Calculated properties

## diamond cubic Si, H(i)-Zn(Si) complex, charge -1, Cs symmetry, local vibrational mode: the 2nd highest of 2
r²SCAN results
remark: less sure, as it changed much in a smaller cell
Δω_harm (²⁸Si→³⁰Si, one Si at 1.50 Å from defect H): -2.6 cm⁻¹

## 4H-SiC in P63mc, interstitial C next to interstitial N, 4H polytype, charge -1, C1 symmetry, local vibrational mode: the 5th highest of 7
r²SCAN results
remark: may lie within the host's longitudinal optical band
harmonic wavenumber shift Δν for ¹⁵N-for-¹⁴N substitution at the defect's nitrogen atom: -4.4 cm⁻¹
harmonic isotope shift ν(¹³C) − ν(¹²C) for substitution of the defect C atom: -1.5 cm⁻¹

## monoclinic HfO2, Zr(Hf)-Si(Hf) complex, charge 0, C1 symmetry, local vibrational mode: the highest of 2, mainly a stretch of O-Si
r²SCAN results
remark: its lab check passed, but had no case like this; the structure may be metastable in r2SCAN
isotopic shift Δν in the harmonic approximation (³⁰Si relative to ²⁸Si at the Si atom of the defect): -5.2 cm⁻¹
harmonic isotopic shift on replacing ¹⁶O with ¹⁸O at a site 1.64 Å from the defect's Si: -38.7 cm⁻¹

## α-quartz SiO2 in P3221, B on Si's site next to interstitial Cu, charge 0, C1 symmetry, local vibrational mode: the 4th highest of 4, in a phonon gap
r²SCAN results
remark: its lab check passed, but had no case like this; may lie within the host's longitudinal optical band
harmonic vibrational frequency shift on substituting ¹⁰B for the defect's ¹¹B: 26.2 cm⁻¹